Computed values

Calculations on C24H22CuN4O4 (P-1) with r2SCAN+rVV10 yield an electrons per atom (filled shells, N 2p) of 3.2, a band centre from the valence band top (filled shells, N 2p) of -4.89 eV, an electrons per atom (filled shells, H 1s) of 0.7, a band centre from the valence band top (filled shells, H 1s) of -5.81 eV, an electrons per atom (filled shells, Cu 3d) of 9.2 and a band centre from the valence band top (filled shells, Cu 3d) of -2.53 eV.
Calculations on Mg4MnTe5 (I-4) with r2SCAN+rVV10 yield a hole mass (in the ab plane) of 2.0 m_e and a hole mass (along c) of 1.3 m_e.
With hybrid DFT (HSE06), we obtain for RhGeO₄ (I4₁md, tetragonal) a calculated least direct gap of 0.86 eV.
Calculations on Rb₂LiUSe₄ (P2/m, monoclinic) with r2SCAN+rVV10 shifted to the HSE06 gap yield a calculated onset above band gap of 0.02 eV, an onset of direct absorption at 10 per μm of 2.47 eV, a direct absorption at 589 nm of 1.2 per μm and an efficiency of an ideal solar cell 0.5 μm thick by direct absorption of 23.9 %.
With DFT (r2SCAN), we obtain for KCu4MgV3O13 (P21/m) a distance to the next valence band of its spin of 0.01 eV.
With DFT (r2SCAN), we obtain for La₄YSc₃Se₈ (R-3m, rhombohedral) a permittivity at 633 nm (ε1) of -2.3 and a permittivity at 633 nm (ε2) of 2.8.
Calculations on Y₂Cu₂Sb (P4/mbm, tetragonal) with DFT (r2SCAN) yield a calculated band gap with spin-orbit coupling of 0.00 eV.
With DFT (r2SCAN), we obtain for CsCuTc₂O₈ (P-3, trigonal) a distance to the next valence band of 0.04 eV.
Calculations on SrLaAuSe₃ (Pnma, orthorhombic) with r2SCAN+rVV10 yield a band centre from the valence band top (filled shells, Se 4p) of -2.33 eV.
With DFT (r2SCAN), we obtain for Ce2Rh2Tl (P4/mbm) a states at the Fermi level per eV per atom of its element (Ce 5d) of 0.61, a states at the Fermi level per eV per atom of its element (Ce 4f) of 1.85, a states at the Fermi level per eV per atom of its element (Rh 4d) of 0.17, a states at the Fermi level per eV per atom of its element (Tl 6s) of 0.036 and a states at the Fermi level per eV per atom of its element (Tl 6p) of 0.50.
With DFT (r2SCAN), we obtain for Rb₂BaPuO₅ (Immm, orthorhombic) a formation energy of -2.54 eV/atom.
Calculations on BaPdSi3 (I4mm) with DFT (r2SCAN) yield a mean interband ε2 from 800 to 2500 nm of 32.
Calculations on La6SbAs3P2 (C2/m) with r2SCAN+rVV10 yield a colour CIELAB (L*) of 63, a colour CIELAB (a*) of 3, a colour CIELAB (b*) of -2 and a colour CIELAB (C*) of 3.
Calculations on Fr₂TlAlCl₆ (Fm-3m, cubic) with r2SCAN+rVV10 shifted to the HSE06 gap yield an onset of direct absorption at 10 per μm of 5.14 eV, a direct absorption at 589 nm of 0.00 per μm and an efficiency of an ideal solar cell 0.5 μm thick by direct absorption of 0.0 %.
With r2SCAN+rVV10, we obtain for Ba₁₂Pd₅Au (C2/m, monoclinic) an electrons per atom (filled shells, Ba 5p) of 6.0, a band centre from the Fermi level (filled shells, Ba 5p) of -14.35 eV, an electrons per atom (filled shells, Pd 4d) of 9.7, a band centre from the Fermi level (filled shells, Pd 4d) of -3.03 eV, an electrons per atom (filled shells, Au 5d) of 9.8 and a band centre from the Fermi level (filled shells, Au 5d) of -5.02 eV.
With r2SCAN+U shifted to the HSE06 gap, we obtain for MnV(PO₄)₂ (P1, triclinic) a refractive index at 589 nm (at 58° from a) of 1.79, a refractive index at 589 nm (at 47° from a) of 1.86 and a refractive index at 589 nm (at 31° from b) of 1.92.
Calculations on La₄As₃S (Cmmm, orthorhombic) with r2SCAN+rVV10 yield an interband ε2 (0.5 eV) of 1.2, an interband ε2 (0.75 eV) of 0.40, an interband ε2 (1 eV) of 0.25, an interband ε2 (1.25 eV) of 0.35, an interband ε2 (1.5 eV) of 1.4 and an interband ε2 (2 eV) of 6.1.
With r2SCAN+U shifted to the HSE06 gap, we obtain for U₃O₆S₂ (Amm2, orthorhombic) a refractive index at long wavelengths of 2.82, an electronic permittivity of 7.94, a refractive index at 589 nm of 3.52, a birefringence at long wavelengths of 0.655, a birefringence at 589 nm of 1.319 and an onset of direct absorption at 1 per μm of 1.51 eV.
Calculations on Rb₃CmBr₆ (P2₁/c, monoclinic) with r2SCAN+rVV10 yield a band centre from the valence band top (filled shells, Br 4p) of -1.06 eV.
Calculations on BiHgO₂Cl (P2₁/m, monoclinic) with r2SCAN+rVV10 yield an electron mass within layers of 1.6 m_e, an electron density of states mass of 1.2 m_e, an effective density of conduction states at 300 K of 3.3e+19 per cm³, a distance to the next conduction band of 1.02 eV, a hole mass of 3.5 m_e and a hole mass within layers of 2.8 m_e.
Calculations on Sc₂CrCo₃ (P6₃/mmc, hexagonal) with DFT (r2SCAN) yield a width of hyperbolic range of 0.00 eV and a mean interband ε2 from 800 to 2500 nm of 45.
Calculations on niobium tetraiodide (Cmc2₁, orthorhombic) with r2SCAN+rVV10 yield a mean Bader basin volume (Nb) of 15.0 Å³ and a mean Bader basin volume (I) of 41.4 Å³.
Calculations on SrMg₄In₄ (P4₂/nmc, tetragonal) with DFT (r2SCAN) yield a formation energy of -0.21 eV/atom.
With DFT (r2SCAN), we obtain for SrCu₆P₂ (P4/mmm, tetragonal) a bulk modulus of 83 GPa.